Formula & Space group & lab value & Theory & Remark & Result \\
\hline
C$_{8}$H$_{10}$INO & P-1 & - & HSE06+D3 & - & density 1.977 g/cm³; mean distance to the nearest neighbour 1.184 Å; lattice constant a 5.094 Å; lattice constant b 9.293 Å; lattice constant c 9.974 Å; mean distance from the I site to its 2 nearest neighbours 2.529 Å \\
LaCoO$_{3}$ (lanthanum cobalt oxide) & Imma & LaCoO3 (R-3c): density = 7280 kg/m³ (298 K, from lattice constants) & PBEsol & - & density 7.558 g/cm³; mean distance to the nearest neighbour 2.005 Å; lattice constant a 5.300 Å; lattice constant b 7.516 Å; lattice constant c 5.424 Å; mean distance from the Co site to its 6 nearest neighbours 1.915 Å \\
NbNi$_{4}$ & I4/m & - & r²SCAN & - & density 9.259 g/cm³; mean distance to the nearest neighbour 2.497 Å; lattice constant a 5.751 Å; lattice constant c 3.553 Å; mean distance from the Nb site to its 12 nearest neighbours 2.568 Å \\
Ba$_{4}$PtOI$_{2}$ & P2/m & - & r²SCAN & - & density 5.973 g/cm³; mean distance to the nearest neighbour 2.991 Å; lattice constant a 7.404 Å; lattice constant b 4.538 Å; lattice constant c 8.729 Å; β of the conventional cell 106.0 ° \\
Cu2CdSiO2Te2 & C2 & - & r²SCAN & - & density 5.923 g/cm³; mean distance to the nearest neighbour 2.010 Å; lattice constant a 12.49 Å; lattice constant b 5.972 Å; lattice constant c 4.461 Å; β of the conventional cell 110.8 ° \\
PdNi$_{2}$Au$_{2}$In & P3m1 & - & PBEsol & - & density 13.63 g/cm³; mean distance to the nearest neighbour 2.600 Å; lattice constant a 4.349 Å; lattice constant c 5.448 Å; mean distance from the Au site to its 14 nearest neighbours 2.870 Å \\
Al$_{7}$NP$_{6}$ & R3m & - & r²SCAN & - & density 2.431 g/cm³; mean distance to the nearest neighbour 2.261 Å; lattice constant a 3.769 Å; lattice constant c 64.77 Å; mean distance from the Al site to its first shell of neighbours 2.308 Å \\
Ga$_{4}$SeS$_{3}$ & Cmmm & - & r²SCAN & - & density 5.115 g/cm³; mean distance to the nearest neighbour 2.606 Å; lattice constant a 7.523 Å; lattice constant b 10.46 Å; lattice constant c 3.747 Å; mean distance from the Ga site to its 6 nearest neighbours 2.641 Å \\
CaLaGeSn & Amm2 & - & r²SCAN & - & density 5.367 g/cm³; mean distance to the nearest neighbour 2.988 Å; lattice constant a 4.252 Å; lattice constant b 4.721 Å; lattice constant c 11.42 Å; mean distance from the Ge site to its 2 nearest neighbours 2.812 Å \\
CdHgS2 & Pmc21 & - & HSE06 & - & density 6.083 g/cm³; mean distance to the nearest neighbour 2.551 Å \\
Nb$_{2}$MoPt & P4/mmm & - & r²SCAN & - & density 11.84 g/cm³; mean distance to the nearest neighbour 2.775 Å; lattice constant a 3.275 Å; lattice constant c 6.237 Å; mean distance from the Pt site to its 8 nearest neighbours 2.825 Å \\
FeRu3 & I4/mmm & - & r²SCAN & not the ground state & density 11.28 g/cm³; mean distance to the nearest neighbour 2.634 Å; lattice constant a 3.725 Å; lattice constant c 7.617 Å; mean distance from the Ru site to its 12 nearest neighbours 2.654 Å \\